## Tl<sub>3</sub>Co<sub>2</sub>Br<sub>8</sub> (P-1, No. 2)
r2SCAN+U+rVV10 results
Co-site V<sub>zz</sub>: -1.52 ×10²¹ V/m²
Co-site field-gradient asymmetry parameter: 0.77
magnitude of the Co quadrupole coupling constant: 15.4 MHz
highest NQR transition frequency for Co: 3.10 MHz

## Pt2AlSn4 (R-3m)
r2SCAN meta-GGA results
Al-site V<sub>zz</sub>: -4.54 ×10²¹ V/m²
Al-site field-gradient asymmetry parameter: 0.00
magnitude of the Al quadrupole coupling constant: 16.1 MHz
highest NQR transition frequency for Al: 4.83 MHz

## CaInSn (P21/c)
r2SCAN meta-GGA results
Ca-site V<sub>zz</sub>: -1.20 ×10²¹ V/m²
Ca-site field-gradient asymmetry parameter: 0.53
magnitude of the Ca quadrupole coupling constant: 1.18 MHz
highest NQR transition frequency for Ca: 0.246 MHz
In-site V<sub>zz</sub>: -3.65 ×10²¹ V/m²
In-site field-gradient asymmetry parameter: 0.61

## Sc3HfBi4 (Cmmm)
r2SCAN+rVV10 results
Hf-site V<sub>zz</sub>: 2.15 ×10²¹ V/m²
Hf-site field-gradient asymmetry parameter: 0.16
magnitude of the Hf quadrupole coupling constant: 176 MHz
highest NQR transition frequency for Hf: 37.5 MHz